sodium lead iridium oxide NaPb2IrO6 (R3) | r2SCAN meta-GGA | Ir spin moment magnitude (with SOC): 0.37 Bohr magnetons
pre-perovskite PbTiO3 (I4/m), Al on Ti's site, in the growth that favours it most | r2SCAN with HSE06 band edges (remark: further charges may be stable) | defect formation energy with E_F halfway between the VBM and CBM: 0.40 eV
Ti3O3N2 (Cm), sulfur dopant on a nitrogen site (S_N), Wyckoff position 2a at (0.82, 0, 0.06), chemical potentials set by the host's decomposition phases | r2SCAN with HSE06 band edges (remark: further charges may be stable) | defect formation energy with E_F halfway between the VBM and CBM: 0.49 eV
magnesium scandium iodide Mg2ScI6 (P-1) | r2SCAN+rVV10 | theoretical VBM–CBM gap: 0.36 eV
ScAuZn intermetallic (Immm), 197Au Mössbauer spectrum | r2SCAN meta-GGA | quadrupole splitting ΔE_Q of Au: 4.42 mm/s | principal component of the electric field gradient at the gold site: 41.6 ×10²¹ V/m² | electric field gradient asymmetry η at the gold nucleus: 0.07
potassium tin sulfide K2Sn2S5 (C2/c), positive charge carriers (holes) | HSE06 + SOC | maximum PF/τ at 900 K: 28 ×10¹⁰ W/(m K² s)
γ-copper(I) iodide (F-43m), r2SCAN+rVV10 optimized structure | G0W0@PBE | theoretical VBM–CBM gap: 2.81 eV [lab value: band gap 3.0 eV]
zinc beryllium telluride Zn3BeTe4 (I-42m), electrons as charge carriers | HSE06 + SOC | thermopower S with 1e+18 carriers/cm³ at 600 K: -622 uV/K | thermopower S with 1e+19 carriers/cm³ at 600 K: -426 uV/K | thermopower S with 1e+20 carriers/cm³ at 600 K: -246 uV/K | thermopower S with 1e+21 carriers/cm³ at 600 K: -109 uV/K
AuSb2H4F16 (P-1), 197Au Mössbauer spectrum | r2SCAN+rVV10 | quadrupole splitting ΔE_Q of Au: -2.56 mm/s | principal component of the electric field gradient at the gold site: -24.0 ×10²¹ V/m² | electric field gradient asymmetry η at the gold nucleus: 0.17
Cu4Au2Zn intermetallic (I4/mmm) | r2SCAN meta-GGA | abs(C_Q) for Au: 217 MHz | highest pure quadrupole resonance frequency of gold: 112 MHz
CeSb (P4/mmm) | r2SCAN+rVV10 | electric field gradient asymmetry η at the antimony nucleus: 0.02
red lead (Pbam) | HSE06 + SOC | intrinsic Seebeck coefficient at 900 K: -8 uV/K
Ca2Al intermetallic (I4/mmm) | r2SCAN meta-GGA | plasma frequency: 3.72 eV | RMS Fermi velocity: 6.57 ×10⁵ m/s | ρ_0λ product: 24.6 ×10⁻¹⁶ Ω m² | smallest intraband plasma frequency: 2.71 eV | largest principal plasma frequency: 4.14 eV | resistivity scaling figure of merit ρλ for the best axis: 20.5 ×10⁻¹⁶ Ω m²
hafnium cobalt gallium germanide Hf3CoGa3Ge2 (P-62m) | r2SCAN + SOC | magnetocrystalline anisotropy constant: 2.20 MJ/m³
LaPdAuSn intermetallic (P63mc), 197Au Mössbauer spectrum | r2SCAN meta-GGA | quadrupole splitting ΔE_Q of Au: 0.66 mm/s | principal component of the electric field gradient at the gold site: 6.26 ×10²¹ V/m² | electric field gradient asymmetry η at the gold nucleus: 0.00
AgZn on InGaP2 (001) | r2SCAN with HSE06 band edges (remark: this method failed its lab check) | Schottky barrier height for electrons: 0.92 eV | Schottky barrier height for holes: 0.81 eV
hafnium titanate (I41/a), aluminum dopant on a titanium site (Al_Ti), in the growth environment that most promotes this defect | r2SCAN with HSE06 band edges | defect formation energy with E_F halfway between the VBM and CBM: 0.06 eV
cubic lutetium oxide, hafnium dopant on a lutetium site (Hf_Lu), lattice site 8a (0 0 0), growth environment most favourable for its incorporation | r2SCAN with HSE06 band edges (remark: further charges may be stable) | defect formation energy with E_F halfway between the VBM and CBM: -1.48 eV
barium tantalum nickel sulfide BaTaNiS3 (P21/m) | r2SCAN meta-GGA | magnetization M: 0.00 μB/atom
Ni5Pt intermetallic (Cm) | r2SCAN + SOC | local orbital moment on Pt with [1 0 0.59] as the spin quantisation axis: 0.082 Bohr magnetons | local orbital moment on Pt with [−0.07 0 1] as the spin quantisation axis: 0.090 Bohr magnetons
gamma-gallium selenide (R3m) | r2SCAN + SOC | thermoelectric power of the undoped crystal at 600 K with density-of-states scattering: -146 uV/K
Mg4IrCu intermetallic (I422) | r2SCAN meta-GGA | b*: 5 | chroma (C*_ab): 5
calcium vanadium oxide Ca2VO3 (P-3m1) | r2SCAN + SOC | local orbital moment on V with [0.03 0.06 1] as the spin quantisation axis: -0.026 Bohr magnetons | local orbital moment on V with [0.50 1 −0.01] as the spin quantisation axis: -0.022 Bohr magnetons
V2MoO8 (C2/m) | GW (G0W0@HSE06) | theoretical VBM–CBM gap: 0.73 eV